ωB97M-V/SMD//B3LYP-D4 predicts that the cleavage of the Ge–Cl bond in Ge(OH)₃-Cl by aqueous HCl (3 further explicit waters, etchant at 1 mol/L, its parts already together, associative path) (remark: this method missed its lab check) has a Gibbs energy of the reactant complex relative to the separated reactants (25 °C) of 14.2 kJ/mol, a Gibbs energy of the intermediate relative to the separated reactants (adduct, 25 °C) of 25.1 kJ/mol and a Gibbs energy of the product complex relative to the separated reactants (25 °C) of 13.3 kJ/mol.

LC-ωPBE-D3(BJ)/SMD//B3LYP-D4 predicts that the aqueous-phase hydrolysis of the Sc-O linkage by H₃O⁺ in the ScF₂(H₂O)-OSc(OH)₂(H₂O) cluster representing Sc₂O₃ (3 further explicit waters, etchant at 1 mol/L, hydrolysis) (remark: this method missed its lab check; includes the metal's uptake of water; the metal may hold too few waters; forms with a further bridge, which can be much lower, were left out) has a Gibbs energy of the reactant complex relative to the separated reactants (25 °C) of -120.9 kJ/mol and a Gibbs energy of the transition state relative to the separated reactants (Sc-O breaks, 25 °C) of -73.3 kJ/mol.

ωB97M-V/C-PCM//B3LYP-D4 gives the Sc-O bond-breaking step in the wet etch of Sc(OH)₂(H₂O)-OSi(OH)₃ (cluster model of Sc silicate) by aqueous HF with H₃O⁺ (3 further explicit waters, etchant at 1 mol/L, its parts already together, a path on which the metal first binds the new group) (remark: this method missed its lab check; includes the metal's uptake of water; the metal may hold too few waters; forms with a further bridge, which can be much lower, were left out) a Gibbs energy of the reactant complex relative to the separated reactants (25 °C) of -140.7 kJ/mol, a Gibbs energy of the first transition state relative to the separated reactants (Sc-F forms, 25 °C) of -111.6 kJ/mol, a Gibbs energy of the first intermediate relative to the separated reactants (with the bond whole and a new group other than water on the metal, 25 °C) of -179.9 kJ/mol, a Gibbs energy of the second transition state relative to the separated reactants (2 H transfers, 25 °C) of -133.8 kJ/mol, a Gibbs energy of the second intermediate relative to the separated reactants (with the bond whole and a new group other than water on the metal, 25 °C) of -145.5 kJ/mol and a Gibbs energy of the third transition state relative to the separated reactants (Sc-O breaks, 25 °C) of -128.6 kJ/mol.

ωB97M-V/C-PCM//B3LYP-D4 gives H₃PO₄-induced In–O bond scission in In(OH)₂(H₂O)-OSi(OH)₃ (a cluster representing indium silicate) in water (3 further explicit waters, etchant at 1 mol/L, a path on which the metal first binds the new group) (remark: this method missed its lab check; includes the metal's uptake of water; the metal may hold too few waters; forms with a further bridge, which can be much lower, were left out) a Gibbs energy of the reactant complex relative to the separated reactants (25 °C) of -66.5 kJ/mol, a Gibbs energy of the first transition state relative to the separated reactants (In-O forms, 25 °C) of -62.3 kJ/mol, a Gibbs energy of the first intermediate relative to the separated reactants (with the bond whole and a new group other than water on the metal, 25 °C) of -95.1 kJ/mol, a Gibbs energy of the second transition state relative to the separated reactants (2 H transfers, 25 °C) of -69.8 kJ/mol, a Gibbs energy of the second intermediate relative to the separated reactants (with the bond whole and a new group other than water on the metal, 25 °C) of -83.2 kJ/mol and a Gibbs energy of the third transition state relative to the separated reactants (In-O breaks, 25 °C) of -59.0 kJ/mol.

PBE0-D3(BJ)/SMD//B3LYP-D4 predicts that the reaction of water with Si(SiH₃)₃-Br (a cluster model for silicon previously etched with a halogen) that breaks the Si-Br bond in aqueous solution (4 further explicit waters, in pure water, associative path) (remark: this method missed its lab check) has a Gibbs energy of the reactant complex relative to the separated reactants (25 °C) of 29.1 kJ/mol, a Gibbs energy of the intermediate relative to the separated reactants (adduct, 25 °C) of 14.7 kJ/mol and a Gibbs energy of the product complex relative to the separated reactants (25 °C) of -11.6 kJ/mol.

ωB97M-V/C-PCM//B3LYP-D4 gives the attack of HF in water that breaks the Si-Si bond of Si(OH)₃-Si(GeH₃)₃ (a model cluster for SiGe) (3 further explicit waters, etchant at 1 mol/L, associative path) (remark: this method missed its lab check) a Gibbs energy of the reactant complex relative to the separated reactants (25 °C) of 28.0 kJ/mol, a Gibbs energy of the first transition state relative to the separated reactants (Si-F forms and H transfer, 25 °C) of 66.4 kJ/mol, a Gibbs energy of the first intermediate relative to the separated reactants (adduct, 25 °C) of 42.5 kJ/mol, a Gibbs energy of the second transition state relative to the separated reactants (Si-Si breaks, 25 °C) of 67.5 kJ/mol, a Gibbs energy of the second intermediate relative to the separated reactants (with the bond broken and a new group on the center, 25 °C) of 46.4 kJ/mol and a Gibbs energy of the third transition state relative to the separated reactants (3 H transfers, 25 °C) of 61.5 kJ/mol.

ωB97M-V/C-PCM//B3LYP-D4 gives HF attack in aqueous solution that breaks the Si–Si bond of the silicon model compound SiH₃-SiH₃ (4 further explicit waters, etchant at 1 mol/L, associative path) (remark: this method missed its lab check) a Gibbs energy of the reactant complex relative to the separated reactants (25 °C) of 34.1 kJ/mol, a Gibbs energy of the first transition state relative to the separated reactants (Si-F forms and 2 H transfers, 25 °C) of 98.1 kJ/mol, a Gibbs energy of the intermediate relative to the separated reactants (adduct, 25 °C) of 92.5 kJ/mol and a Gibbs energy of the product complex relative to the separated reactants (25 °C) of -57.7 kJ/mol.

ωB97M-V/SMD//B3LYP-D4 predicts that the cleavage of the Si-N bond in Si(NHSiH₃)₂(NH₂)-NH₂ (Si3N4 cluster model) by aqueous F⁻ in the presence of NH₄⁺ (3 further explicit waters, etchant at 1 mol/L, its parts already together, associative path) (remark: this method missed its lab check) has a Gibbs energy of the reactant complex relative to the separated reactants (25 °C) of 20.3 kJ/mol, a Gibbs energy of the first transition state relative to the separated reactants (Si-F forms, 25 °C) of 42.2 kJ/mol, a Gibbs energy of the first intermediate relative to the separated reactants (adduct, 25 °C) of -13.5 kJ/mol, a Gibbs energy of the second intermediate relative to the separated reactants (adduct, 25 °C) of -15.2 kJ/mol, a Gibbs energy of the second transition state relative to the separated reactants (Si-N breaks, 25 °C) of 6.9 kJ/mol and a Gibbs energy of the product complex relative to the separated reactants (25 °C) of -58.1 kJ/mol.

PBE0-D3(BJ)/SMD//B3LYP-D4 gives In–As bond oxidation in In(OH)₂(H₂O)-AsH₂ (InAs cluster model) by aqueous H₂O₂ (1 further explicit water, etchant at 1 mol/L, multistep oxidation) (remark: this method missed its lab check; includes the metal's uptake of water; the metal may hold too few waters) a Gibbs energy of the reactant complex relative to the separated reactants (25 °C) of -11.2 kJ/mol, a Gibbs energy of the first transition state relative to the separated reactants (As-O forms and O-O breaks, 25 °C) of 97.0 kJ/mol, a Gibbs energy of the first intermediate relative to the separated reactants (with the bond whole and no new group other than water on the metal after the oxidant has split, 25 °C) of -253.9 kJ/mol, a Gibbs energy of the second transition state relative to the separated reactants (In-O forms, 25 °C) of -238.6 kJ/mol, a Gibbs energy of the second intermediate relative to the separated reactants (with the bond whole and a new group other than water on the metal after the oxidant has split, 25 °C) of -237.5 kJ/mol and a Gibbs energy of the third transition state relative to the separated reactants (In-As breaks, 25 °C) of -224.5 kJ/mol.

PBE0-D3(BJ)/SMD//B3LYP-D4 gives Si-Ge bond oxidation by H₂O₂ + HCl in water (SiGe, cluster model Si(OH)₃-GeH₃) (3 further explicit waters, etchant at 1 mol/L, its parts already together, multistep oxidation) (remark: this method missed its lab check) a Gibbs energy of the reactant complex relative to the separated reactants (25 °C) of 8.9 kJ/mol, a Gibbs energy of the first transition state relative to the separated reactants (Si-O forms and 2 H transfers, 25 °C) of 58.7 kJ/mol, a Gibbs energy of the intermediate relative to the separated reactants (adduct, 25 °C) of 53.6 kJ/mol, a Gibbs energy of the second transition state relative to the separated reactants (Ge-O forms, Si-Ge breaks, O-O breaks and H transfer, 25 °C) of 75.3 kJ/mol and a Gibbs energy of the product complex relative to the separated reactants (25 °C) of -457.4 kJ/mol.

ωB97M-V/SMD//B3LYP-D4 gives SiGe oxide etching by acid hydrolysis with H₃O⁺(aq) (cluster Ge(OH)F₂-OSiH₃, Ge-O bond broken) (3 further explicit waters, etchant at 1 mol/L, associative path) (remark: this method missed its lab check; probably too high, as the hydronium must stay beside the bond) a Gibbs energy of the reactant complex relative to the separated reactants (25 °C) of 34.1 kJ/mol, a Gibbs energy of the first transition state relative to the separated reactants (Ge-O forms, 25 °C) of 49.6 kJ/mol, a Gibbs energy of the first intermediate relative to the separated reactants (adduct, 25 °C) of 18.3 kJ/mol, a Gibbs energy of the second transition state relative to the separated reactants (2 H transfers, 25 °C) of 41.0 kJ/mol, a Gibbs energy of the second intermediate relative to the separated reactants (adduct, 25 °C) of 30.6 kJ/mol and a Gibbs energy of the third transition state relative to the separated reactants (H transfer, 25 °C) of 34.7 kJ/mol.

ωB97M-V/C-PCM//B3LYP-D4 gives the aqueous cleavage of the Si-O bond of Si(C(CH3)3)(CH3)2-OSiH3 (a cluster model of a silylated oxide or low-k film) by water (helped by H3PO4) (3 further explicit waters, etchant at 1 mol/L, direct path with no adduct) (remark: this method missed its lab check) a Gibbs energy of the reactant complex relative to the separated reactants (25 °C) of 35.6 kJ/mol, a Gibbs energy of the transition state relative to the separated reactants (Si-O forms, Si-O breaks and 2 H transfers, 25 °C) of 131.2 kJ/mol and a Gibbs energy of the product complex relative to the separated reactants (25 °C) of 41.4 kJ/mol.

r2SCAN-D4/SMD//B3LYP-D4 predicts that Si–Ge bond oxidation in Si(OH)₃-Ge(SiH₃)₃ (SiGe cluster model) by aqueous H₂O₂ (3 further explicit waters, etchant at 1 mol/L, multistep oxidation) (remark: this method missed its lab check) has a Gibbs energy of the reactant complex relative to the separated reactants (25 °C) of 13.5 kJ/mol, a Gibbs energy of the intermediate relative to the separated reactants (adduct, 25 °C) of 52.3 kJ/mol, a Gibbs energy of the second transition state relative to the separated reactants (Ge-O forms, Si-Ge breaks, O-O breaks and 2 H transfers, 25 °C) of 38.8 kJ/mol and a Gibbs energy of the product complex relative to the separated reactants (25 °C) of -429.9 kJ/mol.

r2SCAN-D4/SMD//B3LYP-D4 predicts that the aqueous cleavage of the Ti-N bond of Ti(OOH)(OH)2-NHTi(OH)3 (a cluster model of titanium nitride in peroxide) by acid hydrolysis with H3O⁺ (3 further explicit waters, etchant at 1 mol/L, hydrolysis) (remark: this method missed its lab check; includes the metal's uptake of water; the metal may hold too few waters; forms with a further bridge, which can be much lower, were left out) has a Gibbs energy of the reactant complex relative to the separated reactants (25 °C) of -24.2 kJ/mol, a Gibbs energy of the transition state relative to the separated reactants (Ti-N breaks, 25 °C) of -6.7 kJ/mol and a Gibbs energy of the product complex relative to the separated reactants (25 °C) of -108.3 kJ/mol.

ωB97M-V/C-PCM//B3LYP-D4 gives the aqueous oxidation of the Si-Si bond of SiH-Si at a corner of a ten-atom cage cut from silicon and capped with H, as on a (111) face (a cluster model of silicon) by H2SO5 (3 further explicit waters, etchant at 1 mol/L, its parts already together, one-step oxidation) (remark: this method missed its lab check) a Gibbs energy of the reactant complex relative to the separated reactants (25 °C) of 38.2 kJ/mol, a Gibbs energy of the transition state relative to the separated reactants (2 Si-O bonds form, Si-Si breaks, O-O breaks and 2 H transfers, 25 °C) of 160.7 kJ/mol and a Gibbs energy of the product complex relative to the separated reactants (25 °C) of -442.5 kJ/mol.